Calculations on La2AlTe [Cmcm, no. 63] with PET-MAD-S 1.6 (machine-learned potential) yield a lowest optical phonon at the zone centre (negative if imaginary) of 36.07 cm⁻¹.
Calculations on Zr3RhAl3Ge2 [P-62m, no. 189] with DFT (r2SCAN) yield a density of states within about 0.2 eV of the Fermi level of 0.660 states/eV per atom.
With hybrid DFT (HSE06), we obtain for Pb2HfTiO6 [Imm2, no. 44] (at p = 4 GPa) (remark: without LO-TO splitting) a top optical phonon of 836 cm-1.
Calculations on In2GaN3 [Pm] with SOGGA11 yield a bulk modulus of 147 GPa.